Simulation summary

Calculations on Sc3Se4 [Cmmm] with r2SCAN yield a r2SCAN resistivity of a square wire of width 8 nm at 300 K, including any spin-orbit correction of 48.1 uOhm cm, an electron transport relaxation time τ_tr at 300 K (Drude model, r2SCAN, incl. any SOC correction) of 14.8 fs, a ρ_ph(77 K) from Ziman's formula (r2SCAN, with any SOC correction) of 3.59 uOhm cm, an unscreened plasma frequency (r2SCAN, spin-orbit corrected where applicable) of 3.40 eV, a r2SCAN phonon-limited temperature coefficient of resistivity α at 300 K with any correction for spin-orbit coupling of 0.373 % per K and a resistivity anisotropy ρ_max/ρ_min of 1.12.

Calculations on Ni2GaGe [Pmm2, orthorhombic] (spin-orbit: if heavy) with r2SCAN yield a r2SCAN resistivity of a square wire of width 8 nm at 300 K, including any spin-orbit correction of 10.3 uOhm cm.

With r2SCAN, we obtain for Cu3Al [P6_3/mmc, hexagonal] (spin-orbit: if heavy) a r2SCAN resistivity of a square wire of width 8 nm at 300 K, including any spin-orbit correction of 11.6 uOhm cm.

Calculations on Be4BC [P4/mmm, tetragonal] (spin-orbit: if heavy) with r2SCAN yield a r2SCAN resistivity of a square wire of width 8 nm at 300 K, including any spin-orbit correction of 16.0 uOhm cm.

Calculations on RuRh3Al4 [Im-3m, cubic] (spin-orbit: if heavy) with r2SCAN yield a r2SCAN resistivity of a square wire of width 8 nm at 300 K, including any spin-orbit correction of 25.3 uOhm cm and an electronic thermal conductivity at 300 K of 241 W m-1 K-1.

Calculations on Ca2Cu9Zn8 [R-3m, rhombohedral] (spin-orbit: if heavy) with r2SCAN yield a r2SCAN resistivity of a square wire of width 8 nm at 300 K, including any spin-orbit correction of 30.9 uOhm cm.

Calculations on Y4NiRh2Pd [R-3m, rhombohedral] (spin-orbit: if heavy) with r2SCAN yield a r2SCAN resistivity of a square wire of width 8 nm at 300 K, including any spin-orbit correction of 23.4 uOhm cm.

With r2SCAN, we obtain for VN (vanadium(III) nitride) [P6_3/mmc, hexagonal] (spin-orbit: if heavy) a r2SCAN resistivity of a square wire of width 8 nm at 300 K, including any spin-orbit correction of 33.1 uOhm cm.

With r2SCAN, we obtain for KCo2P2 [I4/mmm, tetragonal] (spin-orbit: if heavy) a r2SCAN resistivity of a square wire of width 8 nm at 300 K, including any spin-orbit correction of 23.0 uOhm cm.

Calculations on Sc7B8O3 [P-3m1, trigonal] (spin-orbit: if heavy) with r2SCAN yield a r2SCAN resistivity of a square wire of width 8 nm at 300 K, including any spin-orbit correction of 41.8 uOhm cm.

Calculations on YB2C2 [Pbam] with r2SCAN yield a r2SCAN resistivity of a square wire of width 8 nm at 300 K, including any spin-orbit correction of 28.0 uOhm cm, an electron transport relaxation time τ_tr at 300 K (Drude model, r2SCAN, incl. any SOC correction) of 15.5 fs, a ρ_ph(77 K) from Ziman's formula (r2SCAN, with any SOC correction) of 1.41 uOhm cm, an unscreened plasma frequency (r2SCAN, spin-orbit corrected where applicable) of 4.29 eV, a r2SCAN phonon-limited temperature coefficient of resistivity α at 300 K with any correction for spin-orbit coupling of 0.493 % per K and a resistivity along the most resistive direction divided by that along the least resistive (r²SCAN, any spin-orbit correction included) of 1.44.

With r2SCAN, we obtain for ScZrTiB6 [P6mm, hexagonal] (spin-orbit: if heavy) a r2SCAN resistivity of a square wire of width 8 nm at 300 K, including any spin-orbit correction of 22.7 uOhm cm.

Calculations on YZrRh [Pnma] (spin-orbit: if heavy) with r2SCAN yield a r2SCAN resistivity of a square wire of width 8 nm at 300 K, including any spin-orbit correction of 69.6 uOhm cm.

Calculations on NbVZn4Ga2 [P4/mmm, tetragonal] (spin-orbit: if heavy) with r2SCAN yield a r2SCAN resistivity of a square wire of width 8 nm at 300 K, including any spin-orbit correction of 28.6 uOhm cm.

With r2SCAN, we obtain for NbRu4Ga3 [Im-3m, cubic] (spin-orbit: if heavy) a r2SCAN resistivity of a square wire of width 8 nm at 300 K, including any spin-orbit correction of 18.7 uOhm cm.

With r2SCAN, we obtain for MgCuZn [Imma, orthorhombic] (spin-orbit: if heavy) a r2SCAN resistivity of a square wire of width 8 nm at 300 K, including any spin-orbit correction of 14.3 uOhm cm.